Computed values

Task: estimate the r²SCAN + T-matrix and Boltzmann transport result for titanium at the silicon position in β-Si3N4 (space group P63/m) (neutral, 1e20 defects/cm³, 300 K, relaxation-time approximation) (remark: this method missed its lab check; this method makes the pure crystal's conductivity far too high).
Answer: vibrational frequency below which modes carry 50% of the phonon heat flux 3.4 THz and mean free path below which phonons carry 50% of the heat 400 nm

Q: What does PBEsol give for LiGe (space group I41/a) (r2SCAN structure)?
A: The G/A (ballistic) across (001) is 0.0985 ×10¹⁵ S/m², the G/A (ballistic) across (100) is 0.102 ×10¹⁵ S/m², the G/A (ballistic) across (110) is 0.103 ×10¹⁵ S/m², the G/A (ballistic) across (101) is 0.100 ×10¹⁵ S/m² and the G/A (ballistic) across (111) is 0.100 ×10¹⁵ S/m².

Task: estimate the rev-vdW-DF2 on r²SCAN+rVV10 geometries result for single Zr atom on freestanding graphene with a V3 defect (remark: not checked against measurements; leaving the opening costs more).
Answer: through-sheet diffusion barrier from where the atom lands 0.07 eV

Task: estimate the HSE06-D3(BJ)//r²SCAN+rVV10 result for the etch step *In + *OH + HI(g) → *In-I + H2O(g) (HI turning OH into H2O, with its I going to In) on amorphous InGaZnO4 with 6.9 OH per nm² (1.16 nm² cell) (remark: not checked against measurements; a better way to the gas may need less; no saddle was found; one patch of a glass that a learned potential made; the barrier from the intact adsorbed state is unknown; the surface is metastable, as it has a lower form).
Answer: overall barrier including desorption (largest rise from any state to a later one) 0.46 eV

Task: estimate the PBE0-D3(BJ)//ωB97X-D3(BJ) result for the gas-phase ion-pair formation e⁻ + ZrCl2(NEtMe) → ZrCl2⁻ + NEtMe⁺ (rearranged) + e⁻ (remark: not checked against measurements).
Answer: 0 K thermochemical threshold energy 8.01 eV

Q: What does PBE0-D3(BJ)//ωB97X-D3(BJ) give for the gas-phase dissociative electron attachment e⁻ + ZrCl(OEt) → ZrCl + OEt⁻ (remark: not checked against measurements; a ground state's spin is unsure)?
A: The 0 K thermochemical threshold energy is 3.55 eV.

Q: What does LC-ωPBE-D3(BJ)/SMD//B3LYP-D4 give for the oxidation of the Si–H bond in SiH2F-H by HO2⁻ in water (3 further explicit waters, etchant at 1 mol/L, multistep oxidation) (remark: this method missed its lab check)?
A: The largest free energy barrier at 25 °C measured from the reactants or any preceding minimum is 93.0 kJ mol⁻¹ and the per-bond log10 TST rate (rate in s⁻¹) for 1 M etchant at T = 25 °C is -3.5.

Q: What does detailed balance with unit sticking on r²SCAN+rVV10//rev-vdW-DF2 give for SiHCl3 adsorbed on Si/Ti-terminated C54-TiSi2(131) (axes a < b < c) (remark: the same calculation in rev-vdW-DF2 missed its lab check on binding energies)?
A: The log₁₀ of the desorption rate coefficient in s⁻¹ at 200 °C is 6.3, the log₁₀ of the desorption rate coefficient in s⁻¹ at 300 °C is 8.0 and the log₁₀ of the desorption rate coefficient in s⁻¹ at 400 °C is 9.1.

Q: What does ωB97M-V//ωB97X-D3(BJ) give for gaseous Ni(CO)2 (name: dicarbonylnickel) (remark: not checked against measurements; the double hybrid and the other functionals disagree)?
A: The E(neutral) − E(anion) with both at the neutral equilibrium geometry is 0.27 eV, the adiabatic electron affinity (AEA) is 0.46 eV and the vertical detachment energy of the anion is 0.64 eV.

Q: What does RPBE on r²SCAN geometries give for aluminum at the tungsten position in W2C (space group P-31m) (rich limits set by the pure elements or spontaneous vacancies, ignoring other compounds) (remark: not checked against measurements)?
A: The solution energy of Al under W-rich conditions, relative to bulk Al is 0.18 eV and the solution energy of Al under C-rich conditions, relative to bulk Al is 0.13 eV.

Q: What does optB88-vdW//rev-vdW-DF2 give for the reaction H2* + F* → HF* + H* on Mo/Si-terminated tetragonal MoSi2(110) (remark: not checked against measurements)?
A: The reaction energy for separately adsorbed reactants and products is 1.10 eV.

Q: What does HSE06 + transition-state theory with r²SCAN prefactors give for H interstitial in an amorphous In-Ga mixed oxide (In:Ga = 2:1 by moles of metal) (180-atom sample no. 6) (remark: a learned potential made the glass; the activation energy is too high, to judge by measurements)?
A: The activation energy for defect diffusion (charge +1, 100–400 °C) is 1.42 eV and the log10 of the frequency factor D_0 for diffusion in cm²/s, charge +1, 100–400 °C is -1.1.